ThPt2Si2 (I4/mmm), biaxial ε∥ = -1.2%, (100) plane / GGA-PBEsol / cell volume per atom 17.4 Å^3/atom
Ti4C3N (R-3m) / SevenNet-l3i5 (machine-learned potential) / formation energy from the elements -1.15 eV/atom